First-principles data

When the (11-20) surface of GeBiTe2 in R-3m (8.3 Å thick film) is calculated with vdW-DF-cx (remark: doubtful), the electronic DOS in a window of about ±0.2 eV centered on the Fermi energy is 0.470 states/eV per atom.

We ran LDA on the (11-20) surface of AlGaNP in R3m (5.1 Å thick film) and found that its electronic DOS in a window of about ±0.2 eV centered on the Fermi energy is 0.365 states/eV per atom.

We ran PBEsol on ZnMg2 in C2/c and found that its electronic DOS in a window of about ±0.2 eV centered on the Fermi energy is 0.312 states/eV per atom.

When Sc2YN3 in I4/mmm is calculated with PBEsol, the electronic DOS in a window of about ±0.2 eV centered on the Fermi energy is 0.025 states/eV per atom.

We ran r2SCAN+D3(BJ) on a sheet of TaMo3Se8 in Cm (2 layers) and found that its electronic DOS in a window of about ±0.2 eV centered on the Fermi energy is 0.355 states/eV per atom.

When the (001) surface of PdTh in Pnma (8.7 Å thick film) is calculated with r2SCAN+SOC (remark: doubtful), the electronic DOS in a window of about ±0.2 eV centered on the Fermi energy is 1.042 states/eV per atom.

When the (100) surface of Al2NiPt in I4/mmm (6.2 Å thick film) is calculated with PBEsol, the electronic DOS in a window of about ±0.2 eV centered on the Fermi energy is 0.418 states/eV per atom.

We ran WC on the (001) surface of Al2Co in I4/mmm (4.1 Å thick film) and found that its electronic DOS in a window of about ±0.2 eV centered on the Fermi energy is 1.272 states/eV per atom.